First-principles data

tetragonal Li3BiO4 (No. 136) by r2SCAN => net magnetic moment 0.00 μB/atom
tetragonal LaPtP (No. 109) by r2SCAN => net magnetic moment 0.00 μB/atom
orthorhombic lithium tetrafluoroborate (No. 63) by r2SCAN => net magnetic moment 0.00 μB/atom
Th2Si(P2O7)3 (P21) by r2SCAN => net magnetic moment 0.00 μB/atom
monoclinic SiICl (No. 12) by r2SCAN+rVV10 => net magnetic moment 0.00 μB/atom
hexagonal boron antimonide (No. 186) by HSE06 => net magnetic moment 0.00 μB/atom
H2O (Pca21) by r2SCAN+rVV10 => net magnetic moment 0.00 μB/atom
Ho2Ag3Cd2Al (R-3m) by r2SCAN (remark: 4f moments left out) => net magnetic moment 0.00 μB/atom
tetragonal ThHg (No. 123) by r2SCAN => net magnetic moment 0.00 μB/atom
orthorhombic AuPO3 (No. 20) by vdW-DF3-opt2 => net magnetic moment 0.00 μB/atom
Li2O2 (Immm) by r2SCAN => net magnetic moment 0.00 μB/atom
rhombohedral KIrTe2 (No. 166) by r2SCAN+rVV10 => net magnetic moment 0.00 μB/atom
tetragonal barium azide (No. 97) by r2SCAN => net magnetic moment 0.00 μB/atom
MgMo2CH4 (R-3m) by r2SCAN => net magnetic moment 0.00 μB/atom
Th2Cu (I4/mcm) by r2SCAN+rVV10 => net magnetic moment 0.00 μB/atom
hexagonal Ti2SiP (No. 194) by r2SCAN => net magnetic moment 0.00 μB/atom
tetragonal Hf3CuH4 (No. 123) by r2SCAN => net magnetic moment 0.00 μB/atom
triclinic NaAgAs2S4 (No. 1) by r2SCAN => net magnetic moment 0.00 μB/atom
tetragonal Fe4ZnB4 (No. 115) by r2SCAN => net magnetic moment 0.90 μB/atom
cubic LiNiAlSi (No. 216) by r2SCAN => net magnetic moment 0.00 μB/atom
orthorhombic SrMg2Ag (No. 63) by r2SCAN => net magnetic moment 0.00 μB/atom
cubic CaRuH3 (No. 221) by r2SCAN => net magnetic moment 0.00 μB/atom
cubic PtSbP (No. 198) by HSE06+D3 => net magnetic moment 0.00 μB/atom
tetragonal CaBeSi (No. 109) by r2SCAN+rVV10 => net magnetic moment 0.00 μB/atom